Calculated properties

Cl-terminated Si0.5Ge0.5(100)-(2×1) (one Cl per dimer atom), C atom (in C2H5; bonded to 3 H and C) of reacted AlEt3 (split into C4H10AlCl (with Cl from the slab, with no bond to the surface) and C2H5 (on Si)), θ = 0.82 nm⁻² by r2SCAN on r2SCAN+rVV10 geometries (remark: one random arrangement of the alloy; other products may be lower) → ground-state Bader charge of C 0.01 e, final-state Bader charge of C, including the core-hole charge -1.09 e, screening electrons gained by the adsorbate with the core hole (Bader count, which overstates charge transfer) 0.18
bare Mo(110), C atom (bonded to 2 H, N and C, and to Mo of the surface) of intact adsorbed Hf(NEt2)4, coverage 0.65 per nm² by r2SCAN on r2SCAN+rVV10 geometries → ground-state Bader charge of C 0.25 e, final-state Bader charge of C, including the core-hole charge -0.77 e, screening electrons gained by the adsorbate with the core hole (Bader count, which overstates charge transfer) 0.60